Compound; Case; Functional; Remark; Core-level Co 2p3/2 binding-energy shift (relative to the substrate's own line) [eV]; Initial-state part of the Co 2p3/2 shift (relative to the substrate's own line) [eV]; Final-state (screening) part of the Co 2p3/2 shift (relative to the substrate's own line) [eV]
bare Co(0001); "surface Co atom (bonded to H and 9 Co, and to Si of the adsorbate; 0.1 Å above the adsorbate-free surface's top heavy atom; one of 6 alike) beside intact adsorbed trisilylamine, coverage 1.19 per nm²"; r²SCAN ΔSCF on r²SCAN+rVV10 geometries; "its lab check passed, but had no case like this; at best metastable, as a reacted form is lower; about the mean of a spin-split line"; 0.03; -0.14; 0.17